Computed values

At the DFT-PBEsol level, Al incorporated on the Ge sublattice ($\mathrm{Al_{Ge}}$) (4-fold site) in Hf$_{2}$PtNiGe$_{2}$ in R3m (1 in 8) shows a lattice constant a of 4.199 Å, a lattice constant c of 20.78 Å, a mean distance from the doped site to its 4 nearest neighbours of 2.571 Å and a change in volume per atom of 0.370 %. According to HSE06@PBE, BiSbS$_{3}$ in C2/m has a calculated smallest direct gap of 1.127 eV. At the DFT-PBE level, a freestanding sheet of Hf$_{4}$PtS$_{8}$Te$_{2}$ shows a highest zone-centre vibration of the computed cell of 331.7 cm⁻¹. According to DFT-PBE, Ge$_{3}$Si$_{5}$ in Pm has a mean distance from Ge to its 4 nearest neighbours of 2.431 Å.